First-principles data

We ran r2SCAN on the neutral point defect V_Bi in Bi2ScBa3O9 (P-3m1) (30-atom supercell) and found that its average outward displacement of the defect's nearest neighbors is 0.153 Å and its greatest distance moved by any host atom is 0.349 Å.
We ran HLE17 on ZrBaN2(100) surface (P4/nmm) (film 10.3 angstroms in thickness) and found that its VBM depth below vacuum is 3.53 eV.
We ran r2SCAN on Sn3Ge3S2Te4 (Cm) (remark: doubtful: it includes the strain energy of another functional's geometry) and found that its E_f is -0.14 eV per atom.
We ran PBEsol on Ir3MoZr4 (I4/mmm) and found that its electronic DOS in a window of about ±0.4 eV centered on the Fermi energy is 0.494 states/eV per atom.
We ran HSE06 on Sn3HgSbAs(010) surface (P21/m) (film 4.1 angstroms in thickness) (remark: doubtful) and found that its electronic DOS in a window of about ±0.2 eV centered on the Fermi energy is 0.209 states/eV per atom.
When CoIrNiW (Ama2) is calculated with PBEsol, the E_f is -0.16 eV per atom.
We ran r2SCAN on the (11-20) surface of GaAlNP (P3m1) (7.0 Å film) and found that its VBM depth below vacuum is 5.56 eV.
We ran HSE12 on the (110) surface of In3Ga2Te5 (I4/mmm) (9.1 Å film) and found that its theoretical Eg is 0.00 eV.